Nb6Mo5Ge (C2/m), Ta substituting for Mo (site 3 of 3), 1 in 10; r2SCAN-L (remark: doubtful: it includes the strain energy of another functional's geometry); substitution energy 0.25 eV
In2Ga4AlSb7 (Imm2), selenium incorporated on the antimony sublattice (next to 1 Ga and 3 In), sublattice concentration 1/14; optPBE-vdW (remark: doubtful); substitution energy -0.44 eV
Hf3Zr3In (P6_3/m), titanium incorporated on the zirconium sublattice, sublattice concentration 1/12; r2SCAN+D3(BJ)+SOC (remark: doubtful: it includes the strain energy of another functional's geometry); substitution energy 0.28 eV
Sc3Pd2Al3Si (P31m), gold incorporated on the palladium sublattice, sublattice concentration 1/12; DFT-PBEsol; substitution energy 0.31 eV
modified spinel magnesium orthosilicate, manganese incorporated on the silicon sublattice, sublattice concentration 1/8; DFT-PBEsol; substitution energy 4.76 eV
Sc2IrAg (P4/mmm), platinum incorporated on the silver sublattice, sublattice concentration 1/8; DFT-PBEsol; substitution energy -1.97 eV
iron digermanide (FeGe2) (I4/mcm), tantalum incorporated on the germanium sublattice, sublattice concentration 1/16; r2SCAN+rVV10; substitution energy -0.12 eV
Cr3Si-type Nb3Si, palladium incorporated on the niobium sublattice, sublattice concentration 1/24; r2SCAN+SOC; substitution energy -0.60 eV
MgV2O4 (Imma), silver incorporated on the magnesium sublattice, sublattice concentration 1/4; optB88-vdW (remark: doubtful: it includes the strain energy of another functional's geometry); substitution energy 5.09 eV
Zr3Ti3Sn2Si (P-62m), hafnium incorporated on the zirconium sublattice, sublattice concentration 1/9; hybrid DFT (HSE06); substitution energy 0.29 eV
Au5Cu (P-62m), Zn substituting for Au (next to 9 Au and 3 Cu), 1 in 30; MACE-MPA-0 (machine-learned potential); substitution energy -0.44 eV
α-tantalum hemicarbide, copper incorporated on the tantalum sublattice, sublattice concentration 1/18; DFT-PBEsol; substitution energy 3.26 eV